At the rev-vdW-DF2 level, adsorbed MoO<sub>3</sub> on Mo(321) shows an adsorption zero-point energy difference, adsorbed minus free state of 0.03 eV, a q<sub>Bader</sub>(ads) of -1.62 e, a ΔΦ upon adsorption (1 adsorbate per 1.11 nm²) of 0.17 eV and a highest-frequency harmonic mode of the adsorbate of 678 cm-1.

At the rev-vdW-DF2 level, SiH<sub>3</sub>Cl(ads) on Si-terminated MoSi<sub>2</sub>(112), tetragonal phase shows an adsorption zero-point energy difference, adsorbed minus free state of 0.02 eV, a q<sub>Bader</sub>(ads) of -0.02 e, a ΔΦ upon adsorption (1 adsorbate per 1.24 nm²) of -0.19 eV and a highest-frequency harmonic mode of the adsorbate of 2195 cm-1.

According to rev-vdW-DF2, TiCl<sub>4</sub> on (131)-oriented C54 TiSi<sub>2</sub> with a mixed Si/Ti terminating layer (crystal axes chosen so that a < b < c) has an adsorption zero-point energy difference, adsorbed minus free state of 0.01 eV, a q<sub>Bader</sub>(ads) of -1.11 e, a ΔΦ upon adsorption (1 adsorbate per 1.11 nm²) of 0.32 eV and a highest-frequency harmonic mode of the adsorbate of 350 cm-1.

At the rev-vdW-DF2 level, PtCl2/PtSi(011), Si-terminated, axes b < a < c shows an adsorption zero-point energy difference, adsorbed minus free state of 0.01 eV, a q<sub>Bader</sub>(ads) of -1.49 e, a ΔΦ upon adsorption (1 adsorbate per 1.58 nm²) of 0.56 eV and a highest-frequency harmonic mode of the adsorbate of 349 cm-1.

At the rev-vdW-DF2 level, adsorbed CH<sub>3</sub>CCH on Ru(10-11) shows an adsorption zero-point energy difference, adsorbed minus free state of 0.03 eV, a q<sub>Bader</sub>(ads) of -0.52 e, a ΔΦ upon adsorption (1 adsorbate per 0.93 nm²) of -0.56 eV and a highest-frequency harmonic mode of the adsorbate of 2979 cm-1.

At the rev-vdW-DF2 level, adsorbed CH<sub>3</sub>CHO on W(110) shows an adsorption zero-point energy difference, adsorbed minus free state of 0.01 eV, a q<sub>Bader</sub>(ads) of -1.01 e, a ΔΦ upon adsorption (1 adsorbate per 1.14 nm²) of -0.41 eV and a highest-frequency harmonic mode of the adsorbate of 3027 cm-1.

At the rev-vdW-DF2 level, C<sub>2</sub>H<sub>2</sub> adsorbed on the NiSi (010) facet terminated by nickel and silicon (b axis shortest, c axis longest) shows an adsorption zero-point energy difference, adsorbed minus free state of 0.11 eV, a q<sub>Bader</sub>(ads) of -1.42 e, a ΔΦ upon adsorption (1 adsorbate per 1.16 nm²) of -0.30 eV and a highest-frequency harmonic mode of the adsorbate of 3028 cm-1.

At the rev-vdW-DF2 level, cyclo[C(CH2CH3)CH2CH2CH2CH] adsorbed on Rh(211) shows an adsorption zero-point energy difference, adsorbed minus free state of -0.05 eV, a q<sub>Bader</sub>(ads) of -0.09 e, a ΔΦ upon adsorption (1 adsorbate per 1.07 nm²) of -0.76 eV and a highest-frequency harmonic mode of the adsorbate of 3013 cm-1.